Crystal & Symmetry & Method & Remark & Highest zone-center phonon [cm⁻¹] \\
\hline
hexagonal BaHgO$_{2}$ & #194 & r²SCAN & without LO-TO splitting & 705 \\